quartz (silicon(IV) oxide) (P3<sub>2</sub>21, no. 154), defect pair of C incorporated on the O sublattice and N incorporated on the O sublattice (C<sub>O</sub>–N<sub>O</sub>), charge +1, C1 symmetry, local vibrational mode: the highest of 2, mainly a stretch of N-C | r2SCAN (remark: its lab check passed, but had no case like this) | harmonic wavenumber 1390 cm-1 | harmonic wavenumber (¹⁵N in place of ¹⁴N at the defect's N) 1369 cm-1 | harmonic wavenumber (¹³C in place of ¹²C at the defect's C) 1360 cm-1
Lu5Ni2In4 (Pbam), r2SCAN structure, axes c < a < b | HSE06 + Boltzmann transport with a constant mean free path (remark: not checked against measurements) | transverse orbital magnetoresistance Δρ/ρ (averaged over three axes, with field times mean free path at 100 T nm) 3.2 % | transverse orbital magnetoresistance Δρ/ρ (averaged over three axes, with field times mean free path at 1000 T nm) 63 % | longitudinal orbital magnetoresistance Δρ/ρ (averaged over three axes, with field times mean free path at 100 T nm) 1.3 % | longitudinal orbital magnetoresistance Δρ/ρ (averaged over three axes, with field times mean free path at 1000 T nm) 16 %
3C-SiC (F-43m), interstitial Ge, in the lowest form on its migration path | HSE06 (remark: a rival form or path lies close; not checked against measurements) | relaxation volume (charge 0) 23.7 Å³
aqueous [Sr(C2O4)(H2O)6], square antiprismatic, singlet, ligand bound by 2 carboxyl O; ligand, in any protonation state: oxalate | B3LYP-D4/C-PCM with no outer waters | shortest bond length from Sr to the ligand's carboxyl O 2.533 Å | longest bond length from Sr to the ligand's carboxyl O 2.552 Å | shortest bond length from Sr to water 2.625 Å | longest bond length from Sr to water 2.649 Å
pristine (111) facet of Cu, ordered monolayer of the carboxylic acid C9H18O2 (R-COOH → RCOO* + ½ H2, R = octyl), packing density 3.64 molecules/nm², 1 per supercell | rev-vdW-DF2 (remark: this kind of calculation missed its lab check) | monolayer thickness (from the uncoated surface's top atom to the molecules', not counting H) 9.4 Å
non-crystalline Al<sub>2</sub>O<sub>3</sub> layer over a non-crystalline SiO<sub>2</sub> underlayer, O vacancy (charge +2; 1.7 Å into the amorphous SiO2 from the interface; nearest its centre are O at 2.6 Å, O at 2.6 Å and Si at 2.8 Å) in a stack | PBEsol on HSE06 geometries (remark: atoms' shifts narrowly missed their lab check; one small model of the interface; atoms move off their sites; not converged with the cell's size) | initial-state O 1s binding-energy shift caused by the defect (one atom 2.6 Å from the defect's centre, the lower in value of 2 sorts there) 0.70 eV | initial-state O 1s binding-energy shift caused by the defect (one atom 2.6 Å from the defect's centre, the higher in value of 2 sorts there) 1.75 eV | initial-state Si 2p binding-energy shift caused by the defect (one atom 2.8 Å from the defect's centre) 1.45 eV | initial-state O 1s binding-energy shift caused by the defect (one atom 2.8 Å from the defect's centre, the 3rd highest in value of 3 sorts there) 0.37 eV | initial-state O 1s binding-energy shift caused by the defect (one atom 2.8 Å from the defect's centre, the 2nd highest in value of 3 sorts there) 1.21 eV | initial-state O 1s binding-energy shift caused by the defect (one atom 2.8 Å from the defect's centre, the highest in value of 3 sorts there) 1.38 eV
wurtzite-type GaN with lanthanum substituted on 16.7% of the cation sites, zero stress, one Ga<sub>40</sub>La<sub>8</sub>N<sub>48</sub> special quasirandom structure (SQS) | r2SCAN+rVV10 (remark: this method missed its lab check) | optical permittivity perpendicular to c 6.21 | optical permittivity along c 6.29
gas-phase dissociation HfCl(NMe2)2 → Hf(NMe2)2 + Cl | B2GP-PLYP-D3(BJ)//ωB97X-D3(BJ) (remark: not checked against measurements) | bond dissociation energy at 0 K 5.21 eV
gas-phase dissociation Si(vinyl)Cl → Si(vinyl) + Cl | ωB97M-V//ωB97X-D3(BJ) (remark: not checked against measurements) | bond dissociation energy at 0 K 4.61 eV
gas-phase reaction TaCl5(NMe3) → TaCl5 + NMe3 | PBE0-D3(BJ) | Ta-N distance to the leaving ligand in the reactant 2.491 Å | total Wiberg-Mayer bond order to the leaving ligand 0.32 | relaxed force constant of the bond that breaks 63 N/m | Bader charge on the leaving ligand in the reactant 0.11 e | electronic dissociation energy to unrelaxed fragments 167 kJ/mol
an adlayer of atomic H on Rh(211), 1.07 nm² cell | rev-vdW-DF2 | mean formation energy per adsorbate (20.6 per nm², against H2(g)) -0.41 eV | mean formation energy per adsorbate (22.5 per nm², against H2(g)) -0.37 eV | mean formation energy per adsorbate (23.4 per nm², against H2(g)) -0.36 eV
bare Si(100)-p(2×2), buckled-dimer reconstruction, reaction MoO2Cl2 → MoO2Cl* + Cl* (dissociative adsorption), 1.18 nm² slab cell | rev-vdW-DF2//r2SCAN+rVV10 (remark: not checked against measurements) | reaction energy (from the separated reactants to the product) -3.11 eV
alpha-aluminum(III) oxide, Mn incorporated on the Al sublattice (Mn<sub>Al</sub>) | HSE06 (remark: this method missed its lab check on levels) | zero phonon line (electron capture at charge 0) 4.25 eV | relaxation energy (electron capture at charge 0) 1.68 eV | mean phonon energy (electron capture at charge 0) 87 meV | lower bound on the Huang Rhys factor (electron capture at charge 0) 19.4 | classical barrier to nonradiative capture (electron capture at charge 0) 0.97 eV | emission peak if radiative (electron capture at charge 0) 2.56 eV
aqueous cleavage of the Si-O bond of Si(OH)2-O in the ring Si(OH)2O(Si(OH)2O)3 (a cluster model of SiO2) by HF with H3O⁺, 1 M pre-complexed etchant, +3 explicit H2O, associative route | ωB97M-V/SMD//B3LYP-D4 (remark: this method missed its lab check; in ωB97M-V/SMD it lies below a neighboring minimum, so is no barrier from that side) | Gibbs energy of the second transition state relative to the separated reactants (H transfer, 25 °C) 28.5 kJ/mol | Gibbs energy of the fourth transition state relative to the separated reactants (Si-O breaks, 25 °C) 28.8 kJ/mol
surface reaction SiClI<sub>2</sub>* → SiI<sub>2</sub>* + Cl* on the Si-terminated IrSi(011) surface (axes b < a < c) | harmonic transition-state theory on rev-vdW-DF2 (remark: this method missed its lab check on barriers; the saddle has no imaginary mode on a rigid slab) | log10 of the forward rate constant in s⁻¹ (200 °C) 11.7 | log10 of the forward rate constant in s⁻¹ (300 °C) 11.9 | log10 of the forward rate constant in s⁻¹ (400 °C) 12.0 | log10 of the backward rate constant in s⁻¹ (300 °C, per site at unit coverages) 5.8
CH<sub>2</sub>NCH* dissociation to CHNCH* + H* on the IrAl(110) surface exposing both Al and Ir | optB88-vdW//rev-vdW-DF2 (remark: the same calculation in rev-vdW-DF2 missed its lab check) | activation barrier from the adsorbed reactant 0.64 eV